{"formula": "B2AsP", "sg": "I-42d, tetragonal", "xc": "diffusion Monte Carlo on cohesion (with LDA's fixed nodes)", "DMC atomization energy per atom [eV per atom]": 4.92}
{"formula": "TlTeF5", "sg": "Pnma", "xc": "r2SCAN+rVV10", "formation energy from the elements [eV per atom]": -2.25}
{"formula": "VB4", "sg": "Pnnm, orthorhombic", "xc": "r2SCAN", "net magnetization [Bohr magnetons per atom]": 0.00}
{"formula": "Mn2MoO6", "sg": "Pbcn", "xc": "r2SCAN", "K_0 [GPa]": 141}
{"formula": "FeSc2RuTe6", "sg": "R-3, rhombohedral", "xc": "r2SCAN+rVV10", "formation energy from the elements [eV per atom]": -0.77}
{"formula": "U2Os3Si", "sg": "P63/mmc", "case": "(10-12) surface", "xc": "r2SCAN", "work function [eV]": 3.36}
{"formula": "Si3B2N6", "sg": "R-3c, rhombohedral", "xc": "r2SCAN", "calculated E_gap [eV]": 1.93}
{"formula": "Hf8C2N3(11-1) surface", "sg": "C2/m, monoclinic", "xc": "r2SCAN", "surface energy σ [J m-2]": 2.35}
{"formula": "Mg2NbN3", "sg": "P42/mnm, tetragonal", "xc": "r2SCAN", "calculated density [g/cm³]": 3.16, "E_compound − E_competing phases [meV atom⁻¹]": 178, "atomization energy per atom [eV per atom]": 5.10}
{"formula": "Ti4Ta7Mn", "sg": "P4/mmm, tetragonal", "case": "double counting: fixed, bands: r2scan, kelvin: 600", "xc": "r2SCAN+DMFT at 600 K with a fixed double counting, paramagnetic", "DMFT-calculated electronic gap of the paramagnet [eV]": 0.0, "mass enhancement m*/m from DFT+DMFT": 1.27, "DMFT Sommerfeld coefficient C_el/T per formula unit [mJ/(mol K²)]": 57.2, "long-time μ_loc (DMFT) [μ_B]": 1.53, "equal-time local moment from DMFT [μ_B]": 2.53}
{"formula": "YZr3C2O2", "sg": "R-3m", "xc": "r2SCAN", "net magnetization [Bohr magnetons per atom]": 0.00}
{"formula": "LaMg2MnGaP4", "sg": "P3", "xc": "r2SCAN+rVV10", "atomic volume [Å^3/atom]": 22.4}